When tetragonal Ga2AlAsSb2 [I-4m2, no. 119] (-2% uniaxial strain along [110]) is calculated with GGA-PBEsol, the unit-cell edge length a is 5.279 angstrom, the unit-cell parameter c is 9.095 angstrom, the crystal density is 6.356 g/cm³, the mean NN distance is 2.718 angstrom, the smallest first-neighbour distance of gallium is 2.704 angstrom and the maximum distance from Ga to its first-shell neighbors is 2.863 angstrom.
We ran GGA-PBEsol on CsLiZnSe2 [I-4m2] and found that its heat of formation is -1.1 eV/atom.
We ran WC on trigonal ordered Sn0.5Ge0.5 [P-3m1, no. 164] and found that its electronic density of states near the Fermi level (within about 0.2 eV) is 0.240 states/eV per atom and its ⟨vF⟩ is 4.484 10⁵ m/s.
When TaWMo2As4 [Pmm2] (on the lattice of TaWMo2P4) is calculated with r2SCAN meta-GGA, the electron-phonon coupling constant λ is 0.265 and the 300 K electron mean free path is 8.641 nm.
We ran MACE-MPA-0 (machine-learned potential) on hexagonal strontia [P63/mmc, no. 194] (started as wurtzite) and found that its heat of formation is -2.8 eV/atom. As measured, SrO (Fm-3m) has a formation enthalpy of -3.131 eV/atom (298 K).
We ran PET-OMat-S (machine-learned potential) on Ag3Cu [I4/mmm] and found that its volume per atom is 16 A^3/atom.
We ran GGA-PBEsol on Hf2CoCuGe2 [P3m1] and found that its wavenumber of the lowest-lying optical phonon at the Brillouin zone centre (negative if imaginary) is 113.8 cm^-1.
We ran GGA-PBEsol on Mg2ZnCdTe4 [Pm] (+1.2% biaxial strain in the (001) plane) (remark: without LO-TO splitting) and found that its ω_max(Γ) is 254 cm^-1.